DFT results

formula & space group & case & functional & remark & energy of formation [eV] \\
\hline
Ba2MgP2 & Cmc21 & neutral barium vacancy, under Ba-rich growth conditions, 4a site at x = 0, y = 0.04, z = 0 & r2SCAN+rVV10 & - & 4.57 \\
BaSr4O5 & C2/m & neutral Ba vacancy, Ba-rich & DFT (r2SCAN) & - & 7.44 \\
S8O & Pca21 & neutral sulfur vacancy, under S-rich growth conditions, 4a site at x = 0.03, y = 0.53, z = 0.49 & r2SCAN+rVV10 & - & 0.25 \\
Y2Co7 & R-3m & neutral yttrium vacancy, Y-rich growth conditions, 6c site at fractional coordinates (0, 0, 0.35) & DFT (r2SCAN) & Another defect let the crystal relax to a form that is 4 meV per atom lower, so the crystal may be unstable, though in a metal so small a gain may come from the sampling of k-points & 1.72 \\
Ti2AlN & R3m & neutral titanium vacancy, under Ti-rich growth conditions, 3a site at x = 0, y = 0, z = 0.22 & DFT (r2SCAN) & - & 3.54 \\
CuP2O6 & C2/c & neutral copper vacancy, 4e (0, 0.55, 0.25), Cu-rich environment & DFT (r2SCAN) & - & 4.85 \\
Li2Ta4O11 & R-3c & neutral Li vacancy, Li-rich & DFT (r2SCAN) & - & 5.17 \\
ordered Ga0.25Al0.75Sb & P-43m & neutral antimony vacancy, antimony chemical potential at its upper limit & r2SCAN+rVV10 & - & 3.89 \\
Ni2Rh4Sn2B & I4/mmm & neutral rhodium vacancy, rhodium chemical potential at its upper limit & DFT (r2SCAN) & - & 1.30 \\
YCr6Ge6 & Amm2 & neutral germanium vacancy, 4e (0.5, 0.16, 0.51), Ge-rich environment & DFT (r2SCAN) & - & 1.91 \\
Sc7CBr12 & R3 & neutral bromine vacancy, Wyckoff position 9b (0.19, 0.05, 0.14), in the Br-rich limit & r2SCAN+rVV10 & - & 3.86 \\
CuAl2Si2O7F2 & Pnma & neutral copper vacancy, copper chemical potential at its upper limit & DFT (r2SCAN) & - & 4.88 \\
Fe2BP3O12 & P63/m & neutral boron vacancy, boron chemical potential at its upper limit & r2SCAN+U & - & 10.41 \\
ordered AlSb0.25As0.75 & P-43m & neutral aluminum vacancy, aluminum chemical potential at its upper limit & r2SCAN+rVV10 & - & 3.83 \\
Sr2Pt3ZnSi4 & P-4m2 & neutral zinc vacancy, zinc chemical potential at its upper limit & DFT (r2SCAN) & - & 0.97 \\
Y2ZnSe4 & Fd-3m & neutral zinc vacancy, zinc chemical potential at its upper limit & r2SCAN+rVV10 & - & 3.29 \\